Calculated properties

amorphous indium gallium zinc oxide with an atomic ratio of In:Ga:Zn = 2:1:1, nearest metal to an H on metal at an O vacancy holding one H (charge +1) by LAK on r2SCAN geometries (remark: such values missed their lab check; a learned potential made the glass) => gallium-71 quadrupolar coupling magnitude C_Q averaged across 8 sites where the atom is gallium 18.6 MHz, smallest magnitude of the ⁷¹Ga quadrupole coupling constant C_Q over 8 sites where the metal is Ga 6.0 MHz, maximum absolute ⁷¹Ga quadrupolar coupling constant C_Q among 8 sites where that atom is Ga 27.0 MHz, 1σ spread of the ⁷¹Ga NQCC (C_Q, absolute value) across 8 Ga-occupied sites 6.5 MHz
amorphous indium gallium zinc oxide with an atomic ratio of In:Ga:Zn = 10:1:1, metal with a share of the trapped electrons at an O vacancy (charge 0) by LAK on r2SCAN geometries (remark: such values missed their lab check; a learned potential made the glass; some sites may ionize in a larger cell; some sites aren't minima in HSE06; some sites include a lasting rearrangement of the glass) => gallium-71 quadrupolar coupling magnitude C_Q averaged across 7 sites where the atom is gallium 14.6 MHz, smallest magnitude of the ⁷¹Ga quadrupole coupling constant C_Q over 7 sites where the metal is Ga 8.0 MHz, maximum absolute ⁷¹Ga quadrupolar coupling constant C_Q among 7 sites where that atom is Ga 19.3 MHz, 1σ spread of the ⁷¹Ga NQCC (C_Q, absolute value) across 7 Ga-occupied sites 4.4 MHz
amorphous indium gallium zinc oxide with an atomic ratio of In:Ga:Zn = 3:2:1, nearest metal to an H on metal at an O vacancy holding one H (charge +1) by DFT (r2SCAN) (remark: such values missed their lab check; a learned potential made the glass; some sites include a lasting rearrangement of the glass) => gallium-71 quadrupolar coupling magnitude C_Q averaged across 13 sites where the atom is gallium 17.3 MHz, smallest magnitude of the ⁷¹Ga quadrupole coupling constant C_Q over 13 sites where the metal is Ga 9.1 MHz, maximum absolute ⁷¹Ga quadrupolar coupling constant C_Q among 13 sites where that atom is Ga 29.4 MHz, 1σ spread of the ⁷¹Ga NQCC (C_Q, absolute value) across 13 Ga-occupied sites 6.6 MHz, mean absolute value of the quadrupole coupling C_Q of ⁷¹Ga at the 7 sites bonded to 3 O atoms and 1 H atoms 19.7 MHz, mean absolute value of the quadrupole coupling C_Q of ⁷¹Ga at the 6 sites bonded to 4 O atoms and 1 H atoms 14.5 MHz
amorphous indium gallium zinc oxide with an atomic ratio of In:Ga:Zn = 1:3:2, metal atom (of those within 4 Å) whose 1s level changes most at interstitial H (charge +1) by LAK on r2SCAN geometries (remark: such values missed their lab check; a learned potential made the glass; some sites include a lasting rearrangement of the glass) => maximum absolute ⁷¹Ga quadrupolar coupling constant C_Q among 15 sites where that atom is Ga 35.7 MHz, 1σ spread of the ⁷¹Ga NQCC (C_Q, absolute value) across 15 Ga-occupied sites 7.9 MHz
amorphous gallium-zinc oxide (1:2 Ga:Zn), metal with a share of the trapped electrons at an O vacancy holding one H (charge -1; with two electrons trapped on metals) by DFT (r2SCAN) (remark: such values missed their lab check; a learned potential made the glass; some sites may ionize in a larger cell; some sites include a lasting rearrangement of the glass; most sites are probably less stable than at charge +1) => gallium-71 quadrupolar coupling magnitude C_Q averaged across 18 sites where the atom is gallium 25.9 MHz, smallest magnitude of the ⁷¹Ga quadrupole coupling constant C_Q over 18 sites where the metal is Ga 13.8 MHz, maximum absolute ⁷¹Ga quadrupolar coupling constant C_Q among 18 sites where that atom is Ga 47.9 MHz, 1σ spread of the ⁷¹Ga NQCC (C_Q, absolute value) across 18 Ga-occupied sites 7.8 MHz